Simulation summary

ZrO2 in Pca21, Mg substituting for Zr (Mg_Zr) | DD-RSH-CAM (remark: this charge state isn't settled) | distance from the Mg atom to its nearest neighbour, O (charge +1) 1.99 Å | displacement of the Mg atom from the lattice site (charge +1) 0.31 Å
V_As near the interface of coherently strained Al0.25Ga0.75As on GaAs(001), Al0.25Ga0.75As side of interface 1, d = 2.1 Å, NN = 1 Al + 3 Ga | HISS (remark: one site in one model; not converged with the cell's size; the same calculation in HSE06 missed its lab check) | transition level above valence band of GaAs (+1/-1) 0.91 eV | transition level above valence band of GaAs (-1/-3) 1.36 eV
p(2×2)-reconstructed Si(100) (initially bare, buckled dimers) after an uptake of 13.5 F atoms nm⁻², one impact of a neutral 35 eV Ar atom, normal incidence, aim point 0.1 Å from the highest-lying Si, line–atom distances 1.30 Å (F, 0.8 Å above top) and 1.50 Å (F, 0.6 Å above top), 0 K slab | r2SCAN+rVV10 on r2SCAN geometries (remark: not checked against measurements; one trajectory, not a mean) | lasting energy change (of the relaxed slab and whatever left it, at rest, over the untouched slab and the free projectile) 2.51 eV
the gas-phase ligand exchange WH2(O)F2 + SiH4 → WH3(O)F + SiH3F | transition-state theory with Eckart tunneling on ωB97M-V//ωB97X-D3(BJ) (ωB97X-V for some structures) (remark: not checked against measurements) | log10 of the rate constant in cm³ molecule⁻¹ s⁻¹ (100 °C, high-pressure limit) -19.5 | log10 of the rate constant in cm³ molecule⁻¹ s⁻¹ (200 °C, high-pressure limit) -18.2 | log10 of the rate constant in cm³ molecule⁻¹ s⁻¹ (300 °C, high-pressure limit) -17.3 | log10 of the rate constant in cm³ molecule⁻¹ s⁻¹ (400 °C, high-pressure limit) -16.7
initially clean m-WO3(001) with substitutional S_O at an areal density of 0.9 nm⁻², reaction O(surface) + H2S(g) → S(surface) + H2O(g), in-plane supercell area: 1.08 nm2 | rev-vdW-DF2//r2SCAN+rVV10 (remark: not checked against measurements) | mean reaction energy (from zero up to this coverage) 0.08 eV
the reaction Pt(CH3)3(Cp)* → Pt(CH3)3* + (Cp)* on Pt(111) | rev-vdW-DF2 (remark: this method puts whole depositions too far uphill) | reaction energy (each species adsorbed separately) -2.43 eV
non-crystalline In-Zn oxide of metal composition In:Zn = 2:1, O atom (bonded to 2 In and 2 Zn; 3.91 Å from the defect) at interstitial H (charge -1; as H on metal; nearest metals In at 1.8 Å, Zn at 2.2 Å, Zn at 2.5 Å, In at 2.7 Å and In at 3.0 Å) | HSE06 on r2SCAN geometries (remark: such values missed their lab check; a learned potential made the glass; usually not the lowest form at this charge; includes a lasting rearrangement of the glass; the sign means little, as η is near 1) | quadrupole coupling C_Q of ¹⁷O -1.17 MHz
amorphous In-Ga-Zn oxide (In:Ga:Zn = 10:1:1), In atom (with a share of the trapped electrons; neighbours O at 2.06, 2.15, 2.30 and 2.40 Å; H at 1.75 Å; nearest metal Ga at 3.24 Å; 1.75 Å from the defect) at an O vacancy with one H 2.7 Å away (charge -1; as H on metal; the missing O was bonded to 3 In; the metals nearest to the vacant site are Ga at 1.6 Å, In at 2.1 Å, In at 2.1 Å, In at 2.2 Å and In at 3.9 Å) | HSE06 on r2SCAN geometries (remark: such values missed their lab check, which had only other elements; a learned potential made the glass; it may ionize in a larger cell; metals trap two of the electrons, and in HSE06 such forms are almost never as stable as charge +1) | quadrupole coupling C_Q of ¹¹⁵In -503 MHz | field-gradient asymmetry η 0.29
zircon (ZrSiO4), La substituting for Zr paired with La substituting for Zr (La_Zr–La_Zr), charge -1, spin 1/2, about Cs symmetry, nucleus: O with 1 Si at 1.60 Å and 2 La at 2.32 to 2.38 Å, 2.9 Å from the atom with the most spin | HSE06 hybrid DFT | net p spin on the atom (in its PAW sphere) 0.104 electrons
clean Al(111) surface, band of the Al-N stretch of N bonded to Al and two C (mixed with the symmetric N-C stretch of CH3 bonded to N; one mode per cell) at the reacting site after the step Hf(NMe2)4 → Hf(NMe2)3* + NMe2*, slab model with a cell area of 1.1 nm² | r2SCAN+rVV10 (remark: the product may have lower forms) | mean length of the stretching bonds 1.841 Å | Cartesian force constant between the bond's two atoms (along the bond) 14.4 eV/Å² | share of the named motion in the band 62 %
hydroxylated wurtzite ZnO(0001), with 5.6 bridging OH per nm², Zn atom (in HOZn; bonded to O, and to 2 O of the surface) of the adsorbed product of the step O-ZnMe* + H2O → O-Zn(OH)* + CH4 (earlier: ZnMe2 binds at O-H and loses Me as CH4), coverage 0.92 per nm² | PBEsol ΔSCF on r2SCAN+rVV10 geometries (remark: its lab check passed, but had no case like this; the slab has an unscreened polarization field; the slab's own field lowers the top's lines by roughly 0.2 eV against the substrate's; the product may have lower forms) | core-level Zn 2p3/2 binding-energy shift (relative to the substrate's own line) 0.96 eV
RuH2(PF3)4(ads) → RuH(PF3)4(ads) + H(ads) on Al-terminated RuAl(100), CH3-precovered at 2.5 nm⁻², periodic surface cell of 1.61 square nanometres | harmonic transition-state theory on rev-vdW-DF2 (remark: this method missed its lab check on clean surfaces' barriers; any barrier to entering the layer is left out; only an estimate, as no saddle converged; may be too fast, as any rise to the separated fragments isn't counted) | log10 of the reaction probability per collision from the gas (300 °C, if the layer doesn't block it) 0.0
bare Ta(110) surface, ordered monolayer of the amine C12H27N (R-NH2 → RNH2*, R = dodecyl), Γ = 5.21 molecules nm⁻², 2/cell | rev-vdW-DF2 (remark: this kind of calculation missed its lab check; such changes were mostly too negative) | change in work function on coating -3.04 eV
hexacoordinate site on the (100) face of ScF3, reaction Sc* + 3 F* + 2 NH3(g) → Sc vacancy + ScF3(NH3)2(g) at a top Sc atom (originally bonded to 6 F), in-plane supercell area: 1.62 nm2 | ωB97M-V//r2SCAN+rVV10 (remark: not checked against measurements; includes a rearrangement of the surface; the vacancy's form may be peculiar to r2SCAN+rVV10) | overall reaction energy per atom removed 2.04 eV
the aqueous cleavage of the Si-O bond of SiF3-OSiH3 (a cluster model of SiO2) by OH⁻, 6 further explicit waters, etchant at 1 mol/L, associative path | ωB97M-V/SMD//B3LYP-D4 (remark: this method missed its lab check) | electronic energy of the fourth transition state relative to the separated reactants (H transfer) -101.8 kJ/mol | electronic energy of the fourth intermediate relative to the separated reactants (adduct) -113.0 kJ/mol | electronic energy of the fifth transition state relative to the separated reactants (Si-O breaks) -107.3 kJ/mol | electronic energy of the product complex relative to the separated reactants -140.9 kJ/mol
atomic H adsorbed on Rh(211) precovered with 5.6 CO per nm², 1.07 nm² cell | rev-vdW-DF2 | net Bader charge on the adsorbate -0.12 e | work function change on adsorption 0.00 eV | highest harmonic wavenumber of the adsorbate 1362 cm-1
Ti2AlN in P63/mmc, MAX-phase structure, in shear on (0001) along [2-1-10], other stresses relaxed | r2SCAN meta-GGA | shortest Ti-Al distance (among the unstrained crystal's neighbours, at the highest stress) 2.72 Å | longest Ti-Al distance (among the unstrained crystal's neighbours, at the highest stress) 3.18 Å | shortest Ti-N distance (among the unstrained crystal's neighbours, at the highest stress) 2.02 Å | longest Ti-N distance (among the unstrained crystal's neighbours, at the highest stress) 2.13 Å | shortest Al-Al distance (among the unstrained crystal's neighbours, at the highest stress) 2.95 Å | longest Al-Al distance (among the unstrained crystal's neighbours, at the highest stress) 2.98 Å
V_Ge near the interface of HfO2-capped SiO2 on Si0.75Ge0.25(001) strained to Si, interface 4 (SiO2 at the lower (001) face of Si0.75Ge0.25), 7.3 Å into Si0.75Ge0.25, bonded to 1 Ge + 3 Si | r2SCAN meta-GGA (remark: one site in one model; shallow levels aren't counted; the defect moves or rebonds away from this site) | stable charge with the Fermi level at the VBM of Si0.75Ge0.25 0.00 e | stable charge with the Fermi level at the CBM of Si0.75Ge0.25 -2 e
a shorted capacitor of polar (Pca21) Hf0.5Zr0.5O2 (001) between W(110) electrodes, 8 cation planes thick, ordered alloy, bcc W strained to fit the film, single domain, polarization counted from cubic fluorite, with Sn in place of all the outermost cations at its top interface, at the bottom electrode | r2SCAN+rVV10 (remark: this method missed its lab check; an interface reacted; includes any change in the interface's bonding) | change in the electron barrier on polarization switching (pointing away from the electrode minus toward it) -0.29 eV | effective screening length -0.022 Å
decomposition of SiH2Cl2* to SiH2Cl* + Cl* over silicon-terminated tetragonal WSi2(112) with preadsorbed bromine (6.4 atoms/nm²), periodic surface cell of 1.24 square nanometres | harmonic transition-state theory on RPBE//rev-vdW-DF2 (remark: the surface itself rearranges; the layer rearranges into a higher form than its reference, and a lower one may exist; the layer has a lower arrangement that the search missed) | log10 of the backward rate constant in s⁻¹ (300 °C, per site at unit coverages) -2.7
a 3-atom Re cluster on Ti(0001), lowest flat-lying form | GGA-PBEsol (remark: includes a change of the slab's own moment; the program warned about an electronic state; the slab's magnetism may be an artefact) | shortest Re-Re distance within the cluster 2.53 Å | shortest distance to a surface Ti atom 2.37 Å | net Hirshfeld spin moment on the cluster 0.0 μB | adhesion energy against the free cluster frozen in this shape (positive if bound) 17.28 eV
SiGe etching by aqueous HF2⁻ plus NH4⁺ (cluster Ge(SiH3)3-SiH3, Ge-Si bond broken), 1 M pre-complexed etchant, +3 explicit H2O, direct reaction, no adduct formed | LC-ωPBE-D3(BJ)/SMD//B3LYP-D4 (remark: this method missed its lab check) | Gibbs energy of the reactant complex relative to the separated reactants (25 °C) 27.0 kJ/mol | Gibbs energy of the transition state relative to the separated reactants (Ge-F forms, Si-F forms, Ge-Si breaks and H transfer, 25 °C) 196.4 kJ/mol | Gibbs energy of the product complex relative to the separated reactants (25 °C) 45.0 kJ/mol
rutile GeO2, Bi substituting for Ge (Bi_Ge) | DD-RSH-CAM (remark: spin-orbit coupling matters here, and is left out; a charge may not be stable; the host's gap may be too wide; this method missed its lab check) | transition level above valence band (+1/0) 3.85 eV | transition level below conduction band (+1/0) 1.34 eV | transition level above valence band (0/-1) 3.96 eV | transition level below conduction band (0/-1) 1.23 eV
reaction SiHCl3* → SiHCl2* + Cl* on Si-terminated MnP-type RhSi(011) (axes b < a < c) precovered with 12.6 Si per nm², periodic surface cell of 1.58 square nanometres | r2SCAN+rVV10//rev-vdW-DF2 (remark: the same calculation in rev-vdW-DF2 missed its lab check on clean surfaces' barriers; the search may have missed a lower arrangement of the layer; the saddle is mainly another motion than the bond's breaking) | activation barrier from the adsorbed reactant 0.48 eV | energy of the transition state relative to the gas-phase reactant 0.04 eV